{"compound": "RuSi₂O₆", "space_group": "C2", "method": "DFT-r2SCAN", "net spin moment [μB/atom]": 0.00}
{"compound": "Sc₂ZrCu", "space_group": "Cmcm", "method": "DFT-r2SCAN", "net spin moment [μB/atom]": 0.00}